DFT results

We ran transition-state theory on optB88-vdW//r2SCAN+rVV10 on the reaction OH* + nPrCOOH → C4H7O2* + H2O (nPrCOOH = butanoic acid) on amorphous SiO₂ with 4.1 OH/nm² (10 Pa gas pressure, 1.45 nm² cell) (remark: r2SCAN+rVV10 missed its lab check on sticking probabilities; one patch of a glass that a learned potential made; the slab has a lower form) and found that its Arrhenius activation energy for reaction from the adsorbed state (250 °C) is 1.06 eV, its log10 of the surface reaction rate constant relative to the adsorbed state, k in s⁻¹, T = 250 °C is 2.4, its log10 of the backward rate constant (s⁻¹) at 250 °C is 7.3 and its log10 of the reaction probability at 250 °C is -2.8.